Simulation summary

Q: What does r²SCAN give for Zr3AlN (Cmcm, orthorhombic)?
A: The mean Bader basin volume (Zr) is 16.6 Å³, the mean Bader basin volume (Al) is 25.2 Å³ and the mean Bader basin volume (N) is 12.5 Å³.

Task: estimate the r²SCAN result for RuRh5B4 (C2/m, monoclinic).
Answer: absorption of a small sphere in water (400 to 700 nm) 18 μm²/μm³ and absorption of a small sphere in water (700 to 1350 nm) 4.6 μm²/μm³

Q: What does HSE06 give for Eu2BiInO7 (Imma)?
A: The calculated band gap is 2.20 eV.

Task: estimate the r2SCAN+rVV10 result for Ba2InAlTe5 (Cmc2_1, orthorhombic).
Answer: hydrostatic bulk modulus 31.7 GPa

Q: What does r2SCAN+rVV10 give for K2AuBi (Cmcm, orthorhombic)?
A: The mean Bader charge (K) is 0.75 e, the mean Bader charge (Au) is -0.70 e and the mean Bader charge (Bi) is -0.80 e.

Q: What does r²SCAN give for Ti2TaPt5 (Ibam)?
A: The mean Bader charge (Ti) is 1.62 e, the mean Bader charge (Ta) is 1.67 e and the mean Bader charge (Pt) is -0.98 e.

Task: estimate the r²SCAN result for CaHf2Pt2 (I4/mmm, tetragonal).
Answer: resistivity times mean free path along worst axis 33.9 ×10⁻¹⁶ Ω m²

Task: estimate the r²SCAN result for TiIr2Ga2 (Pmmn).
Answer: formation energy -0.69 eV per atom

Q: What does r2SCAN shifted to the HSE06 gap give for Ba2LuO3Br (P4/nmm, tetragonal)?
A: The onset of direct absorption at 1 per μm is 5.80 eV, the calculated onset above band gap is 0.92 eV, the onset of direct absorption at 10 per μm is 6.40 eV, the direct absorption at 589 nm is 0.00 per μm and the efficiency of an ideal solar cell 0.5 μm thick by direct absorption is 0.0 %.

Q: What does r2SCAN+rVV10 give for PdAuBr4 (P-1, triclinic)?
A: The formation energy is -0.23 eV per atom.

Task: estimate the r²SCAN result for YHfGa3 (Cmcm).
Answer: mean Bader basin volume (Y) 16.1 Å³, mean Bader basin volume (Hf) 17.2 Å³ and mean Bader basin volume (Ga) 21.8 Å³

Task: estimate the r²SCAN result for AgInTiS3 (Cmcm, orthorhombic).
Answer: calculated band gap 0.07 eV

Q: What does r²SCAN give for WP (tungsten phosphide) (P-6m2, hexagonal)?
A: The plasma frequency is 6.00 eV, the rms Fermi velocity is 7.48 ×10⁵ m/s, the resistivity times mean free path is 10.6 ×10⁻¹⁶ Ω m², the lowest plasma frequency is 5.60 eV, the highest plasma frequency is 6.72 eV and the resistivity times mean free path along best axis is 8.24 ×10⁻¹⁶ Ω m².

Task: estimate the r²SCAN result for Rb2K3TlF6 (C2/m, monoclinic).
Answer: mean electron effective mass 1.10 electron masses

Task: estimate the r²SCAN result for LiHoSn (P63mc).
Answer: mean Bader charge (Li) 0.84 e, mean Bader charge (Ho) 1.45 e and mean Bader charge (Sn) -2.29 e

Q: What does r²SCAN give for NaSm2IrO6 (P2_1/c, monoclinic)?
A: The mean Bader charge (Na) is 0.86 e, the mean Bader charge (Sm) is 2.21 e, the mean Bader charge (Ir) is 1.99 e and the mean Bader charge (O) is -1.21 e.